Calculated properties

Formula; Space group; Method; Magnetic moment [μB/atom]
Zr2CoZn; P4/mmm; r2SCAN meta-GGA; 0.00
Co2RhIr2; Cmmm; r2SCAN meta-GGA; 0.00
Bi7Ir3O18; Cm; r2SCAN meta-GGA; 0.00
NiTiVS4; Imma; r2SCAN meta-GGA; 0.14
PdNb3S6; R-3; r2SCAN meta-GGA; 0.03
Fe2Ni3Pt; C2/m; r2SCAN meta-GGA; 1.43
RbMnRuAs2; I-4m2; r2SCAN meta-GGA; 0.52
Fe2Pd5Pt; Pbam; r2SCAN meta-GGA; 1.14
Ag2PbNpCl8; P-1; r2SCAN+rVV10; 0.25
CrAm2TaO6; C2/m; r2SCAN+U; 1.10
CsCoBr4; I4_122; r2SCAN+U+rVV10; 0.00
Rb2AcUS4; P2/m; r2SCAN+rVV10; 0.38
Mg5NiRh4; P4/mmm; r2SCAN meta-GGA; 0.00
KNpO2(NO3)3; C2/c; r2SCAN+U; 0.06
CsIn2PuCl6; P1; r2SCAN+rVV10; 0.50
TiTa8W2; C2/m; r2SCAN meta-GGA; 0.00